The $\mathrm{Cu_{Mg}}$ defect in MgO (Fm$\bar{3}$m) (uncharged, spin magnetic moment 1 μ$_{B}$) was studied in r2SCAN, where its on-site force constant of Cu (softest direction) equals 10.0 eV/Å², its on-site force constant of Cu (intermediate direction) equals 10.0 eV/Å² and its on-site force constant of Cu (stiffest direction) equals 13.4 eV/Å².

Within HSE06 ΔSCF on r²SCAN+rVV10 geometries, an N atom (in N2, which has no bond to the surface; bonded to N; accepting an H bond from O; one of 2 alike) of reacted N2O (split into N2 (with no bond to the surface) and O (on Si)) on Si$_{0.5}$Ge$_{0.5}$(100) slab with one Si-bound OH and one Ge-bound H per dimer, alternating between the two sides of the row (coverage = 0.82/nm2) (remark: one random arrangement of the alloy; other products may be lower; less sure, as electrons probably drifted into a level that the hole pulls down; a charge-transfer final state, so the main line may lie higher) is found to have a core-level N 1s binding energy (from the vacuum level of the adsorbate-free surface, calibrated to one measured line) of 406.14 eV.

one additional Y atom in an sp²-bonded amorphous BN network (charge state +1, averaged over the lowest-energy site in each cell) was studied in r2SCAN (remark: the glass is a bond-switching model), where its Bader charge of Y equals 2.08 e and its net spin moment equals 0.0 μB.

The $\mathrm{N_{i}}$ defect in ordered Hf$_{0.5}$Zr$_{0.5}$O$_{2}$ (Pc) (spin magnetic moments of 1 and 0 μB in charge states 0 and -1, respectively) was studied in r2SCAN (remark: one vibration describes it poorly; the host also self-traps holes; such barriers missed their lab check, and real ones can be far lower), where its Marcus capture barrier (hole capture at charge -1) equals 0.02 eV.

Within r2SCAN, V_O + Cl near the interface of o-HfO$_{2}$(100) on amorphous SiO$_{2}$ (0.7 Å from interface 1, on the orthorhombic HfO$_{2}$ side) (remark: one site in one model; a lower state of another sort isn't counted; not checked against measurements) is found to have a passivation reaction energy (negative if exothermic) exchanging atoms with Cl2 molecules (Fermi level at mid-gap of orthorhombic HfO2) of -1.05 eV and a passivation reaction energy (negative if exothermic) from HCl, releasing 1/2 H2 (Fermi level at mid-gap of orthorhombic HfO2) of -0.08 eV.

Within HSE06-D3(BJ)//r²SCAN+rVV10, the ligand transfer F* + B(CH3)3 → CH3* + BF(CH3)2, which hands CH3 to a top Li atom (originally bonded to 5 F) on LiF(100) (1.18 nm² cell) (remark: not checked against measurements; the ligand ends on another atom) is found to have a reaction energy (from the separated reactants to the separated products) of 1.91 eV.

*HCHO → *HCO + *H on Mo(110) predosed with chlorine to 8.9 atoms nm⁻² (1.12 nm² surface supercell) was studied in harmonic transition-state theory on RPBE//rev-vdW-DF2 (remark: the layer rearranges into a higher form than its reference, and a lower one may exist; any barrier to entering the layer is left out), where its log10 of the reaction probability per collision from the gas (300 °C, if the layer doesn't block it) equals -15.4.

The reaction GeCl4(g) → GeCl3* + Cl* (dissociative adsorption; GeCl3 goes to the Ge rest atom and Cl to the Ge adatom) at an adatom and the nearest rest atom (bare Ge and bare Ge) on clean (111) surface of germanium in its 2×2 adatom reconstruction (surface cell area 1.66 nm²) was studied in transition-state theory on rev-vdW-DF2//r²SCAN+rVV10 (remark: r2SCAN+rVV10 missed its lab check on barriers; the saddle may be that of another motion), where its log10 of the rate of crossing the barrier in s⁻¹ (from the gas at 1 Torr, per free site, 400 °C) equals 4.4 and its log10 of the rate of crossing the barrier in s⁻¹ (from the gas at 1 Torr, per free site, 500 °C) equals 4.0.

the reaction 2 MoOCl4(g) + 4 SiH3Cl(g) → MoSi2(s) + MoO2Cl2(g) + 2 SiCl2(g) + 3 Cl2(g) + 6 H2(g) was studied in r²SCAN+rVV10//rev-vdW-DF2 (remark: this method missed its lab check, putting depositions too far uphill), where its electronic reaction energy equals 8.31 eV, its reaction free energy with each gas at 1 bar (200 °C) equals 4.55 eV, its reaction free energy with each gas at 1 bar (300 °C) equals 3.85 eV and its reaction free energy with each gas at 1 bar (400 °C) equals 3.14 eV.

Within HSE06, C on O's site next to C on O's site in HfO2 (Pca21) (charge +1, spin 1/2, on the O site with 4 Hf at a mean 2.18 Å and the O site with 4 Hf at a mean 2.18 Å, about C1 symmetry, nucleus: O with 4 Hf at 2.11 to 2.33 Å, 3.48 Å from the atom with the most spin) (remark: the electron may be partly the host's own) is found to have an isotropic ¹⁷O hyperfine coupling a of -13.5 MHz, an axial ¹⁷O hyperfine coupling b (A∥ = a + 2b) of -3.57 MHz, a quadrupole coupling eQVzz/h of ¹⁷O of -1.29 MHz, a field-gradient asymmetry η of 0.23, a net spin on the atom (in its Voronoi cell) of 0.028 electrons and a net s spin on the atom (in its PAW sphere) of 0.002 electrons.

Within HSE06 on r²SCAN geometries, cubic SrTiO$_{3}$ (Pm-3m) doped with Sb on 12.5% of the Ti sites (2.1×10²¹ cm⁻³) (without spin-orbit coupling, periodic arrangement of neutral dopant atoms, undoped bulk r2SCAN cell dimensions) (remark: not checked against measurements; forms that distort the whole host were lower) is found to have a Fermi level above the conduction band edge (undoped host with as many electrons in jellium) of 0.262 eV.

An ordered monolayer of the sulfonic acid C4H10O3S (R-SO3H → RSO3* + H*, R = butyl, H* on a surface anion) on bare (001) surface of the monoclinic polymorph of ZrO$_{2}$ (grafting density 3.73 molecules/nm², 1 per simulation cell) was studied in BEEF-vdW on rev-vdW-DF2 geometries (remark: not checked against measurements; the surface may rebuild to a lower form), where its reaction energy per molecule (from the uncoated surface and the gas, negative if favourable) equals -2.26 eV.

The reaction Si-O + H2 → Si-H + H-O of one molecule with one Si-O bond in amorphous SiO2 of ordinary density, built by bond switching (at one 1.64 Å bond picked for a low product, with the attacked Si bonded to 4 O, and the leaving O to 2 Si at an angle of 143° to the bond, with the molecule beside it, before it reacts) was studied in r²SCAN+rVV10 (remark: the glass is a bond-switching model), where its Bader charge of the attacked Si equals 3.26 e, its Bader charge of the leaving O equals -1.63 e, its Bader charge of the molecule's attacking H equals 0.00 e and its Bader charge of the transferred H equals 0.01 e.

A C atom (in C3H9Si; bonded to 3 H and Si; one of 3 alike) of the adsorbed product of the step SiHMe3 → SiMe3* + H* on clean Cu(111) (coverage = 1.14/nm2) was studied in RPBE ΔSCF on r²SCAN+rVV10 geometries (remark: its lab check passed, but had no case like this; the product may have lower forms), where its core-level C 1s binding energy (from the Fermi level, calibrated to one measured line) equals 283.63 eV.

Within ωB97M-V//ωB97X-D3(BJ), gaseous TaCl4(NiPr2) (name: tetrachloro(diisopropylamido)tantalum) (remark: the ion is at best metastable) is found to have a change in the cation's energy on relaxing from the neutral's geometry of -0.96 eV.

Within r2SCAN, the $\mathrm{La_{Nb}}$ defect in zeta-Nb$_{2}$O$_{5}$ is found to have a distance from the La atom to its nearest neighbour, O (charge +2) of 2.29 Å, a displacement of the La atom from the lattice site (charge +2) of 0.47 Å, a distance from the La atom to its nearest neighbour, O (charge +1) of 2.27 Å, a displacement of the La atom from the lattice site (charge +1) of 0.43 Å, a distance from the La atom to its nearest neighbour, O (charge 0) of 2.27 Å and a displacement of the La atom from the lattice site (charge 0) of 0.45 Å.

Within r²SCAN-D4//ωB97X-D3(BJ), the gas-phase dissociative electron attachment e⁻ + MoO2(NH2)(iPr-amd) → MoO2(iPr-amd) + NH2⁻ (iPr-amd: N,N'-diisopropylacetamidinato) (remark: not checked against measurements) is found to have a thermochemical threshold energy at 0 K of 2.27 eV.

Within HSE06//r²SCAN+rVV10, a single Sn adatom on 4H-SiC(0001), with one H on each top Si atom (remark: the same calculation in r2SCAN+rVV10 missed its lab check on barriers) is found to have a hopping diffusion barrier in the easiest direction of 0.124 eV.

Within TASK, Zn on Si's site near the interface of pseudomorphic Si0.75Ge0.25 on Si(001) (2.0 Å into the Si from interface 1, at a site bonded to 4 Si) (remark: one site in one model; one charge is only metastable; the same calculation in HSE06 missed its lab check) is found to have a transition level above valence band of Si0.75Ge0.25 (0/-1) of -0.05 eV.

Within PBEsol on HSE06 geometries, Pb on Si's site in beta-Si3N4 (P63/m) (charge -1, spin 1/2, about Cs symmetry, nucleus: N with 2 Si at 1.66 Å and 1 Pb at 2.12 Å, 2.12 Å from the atom with the most spin) (remark: this charge is never the stable one) is found to have an isotropic ¹⁴N hyperfine coupling a of 48.6 MHz, an axial ¹⁴N hyperfine coupling b (A∥ = a + 2b) of 5.28 MHz, a quadrupole coupling eQVzz/h of ¹⁴N of -1.99 MHz and a net spin on the atom (in its Voronoi cell) of 0.112 electrons.

Al(C$_{2}$H$_{5}$)Cl(ads) → AlCl(ads) + C$_{2}$H$_{5}$(ads) on mixed-terminated (Al/Ru) RuAl(110) was studied in optB88-vdW//rev-vdW-DF2 (remark: this method puts whole depositions too far uphill), where its reaction energy (each species adsorbed separately) equals -0.07 eV.

The $\mathrm{N_{As}}$-$\mathrm{V_{As}}$ complex in zinc-blende GaAs (F$\bar{4}$3m) (charge +3, atom: Ga with 1 N at 1.97 Å and 2 As at 2.45 Å, 2.0 Å from the defect) was studied in HSE06 ΔSCF on r²SCAN geometries (remark: such values missed their lab check, which had only other elements; one k-point can split like atoms by about 0.3 eV), where its core-level Ga 2p binding-energy shift (relative to the perfect crystal) equals 1.59 eV.

Within r²SCAN+rVV10, initially bare hexagonal La2O3(0001), after adsorbing 11.6 HBr per nm² (1.20 nm² cell) (remark: a rebuilt layer, which a real surface needn't reach) is found to have a mean Bader charge before the modification (lifted surface La bonded to 2 Br of the added atoms) of 2.09 e, a mean Bader charge after the modification (lifted surface La bonded to 2 Br of the added atoms) of 2.19 e, a mean length of the intact back bonds to O before the modification (lifted surface La bonded to 2 Br of the added atoms) of 2.508 Å and a mean length of the intact back bonds to O after the modification (lifted surface La bonded to 2 Br of the added atoms) of 2.481 Å.

Within PBEsol on rescaled r²SCAN geometries, interstitial O in Nb2N (P-31m) (under 1 bar of O2, if no compound forms) (remark: not checked against measurements; beyond the dilute limit, so only a formal value) is found to have a log10 of the solubility in O atoms per host atom (100 °C) of 29.7, a log10 of the solubility in O atoms per host atom (400 °C) of 14.1 and a log10 of the solubility in O atoms per host atom (800 °C) of 6.9.

the MgCl$_{2}$ (top)/PtS$_{2}$ (bottom) bilayer with antiparallel alignment and AbC BaC stacking (bottom-up stacking notation, uppercase anions, strained into a commensurate 1×1 cell) was studied in optB86b-vdW (remark: not checked against measurements), where its valence band maximum relative to the vacuum above equals -6.352 eV and its conduction band minimum relative to the vacuum above equals -4.617 eV.

Within CCSD(T)//ωB97X-D3(BJ), the gas-phase dissociative electron attachment e⁻ + SnEt2Cl2 → SnEtCl2⁻ + C2H5 (remark: not checked against measurements) is found to have a thermochemical threshold energy at 0 K of -0.33 eV.

Within r2SCAN, the $\mathrm{Fe_{Mo}}$ defect in MoC (P$\bar{6}$m2) is found to have a Bader charge of Fe of 0.75 e, a magnetic moment of Fe of 1.54 μB, a relaxation volume of -3.7 Å³, a shortest Fe-C distance of 2.17 Å and a shortest Fe-Mo distance of 2.79 Å.

a single adsorbed ruthenium atom on (111)-oriented platinum strained 3% in biaxial tension was studied in RPBE (remark: the same calculation in r2SCAN+rVV10 missed its lab check on metal adatoms; the program warned about an electronic state), where its adsorption energy from the free atom (negative if bound) equals -4.528 eV.

Within r²SCAN+rVV10//rev-vdW-DF2, the reaction Rh(hfac)(CO)2(g) + 5/3 O3(g) → Rh(s) + 5/2 CF2O(g) + 2 CO2(g) + 5/2 CO(g) + HF(g) (hfac: hexafluoroacetylacetonate) (remark: this method missed its lab check, putting depositions too far uphill) is found to have an electronic reaction energy of -11.01 eV, a reaction free energy with each gas at 1 bar (200 °C) of -15.13 eV, a reaction free energy with each gas at 1 bar (300 °C) of -15.94 eV and a reaction free energy with each gas at 1 bar (400 °C) of -16.74 eV.

the reaction Ir(MeCp)(cod)* → Ir(cyclo[C(CH2)CHCHCHCH])(cod)* + H* on Ir(111) precovered with 5.0 O per nm² (1.61 nm² cell, cod: 1,5-cyclooctadiene) was studied in optB88-vdW//rev-vdW-DF2 (remark: the same calculation in rev-vdW-DF2 missed its lab check on clean surfaces' barriers), where its activation barrier from the adsorbed reactant equals 0.84 eV and its energy of the transition state less that on the clean surface, both relative to the gas equals -0.14 eV.

Within PBEsol, H diffusion along the coincidence interface of Cu(111) with Ru(0001) (matched at 13:12 surface cells, rotated by 16.1°, Ru strained by -2.7% and -2.7%) (remark: the same calculation in r2SCAN missed its lab check; an idealized interface) is found to have an activation energy including any defect formation (along [-101]) of 0.39 eV, an activation energy including any defect formation (along [1-21]) of 0.39 eV, an activation energy in the easiest direction minus the bulk's of -0.02 eV and an activation energy in the easiest direction minus the bulk's, plus the segregation energy of -0.36 eV.

Within LAK on r²SCAN geometries, a Zn atom (bonded to 5 O; 3.83 Å from the defect) at an O vacancy holding one H (charge +1; as H on metal; the missing O was bonded to 2 Ga and 1 Zn; nearest metals Ga at 1.8 Å, Zn at 2.1 Å, Ga at 2.8 Å, Zn at 2.9 Å and Ga at 3.2 Å) in amorphous Ga-Zn-O with Ga:Zn = 1:1 (remark: such values missed their lab check; a learned potential made the glass; the sign means little, as η is near 1) is found to have a quadrupole coupling C_Q of ⁶⁷Zn of -19.8 MHz.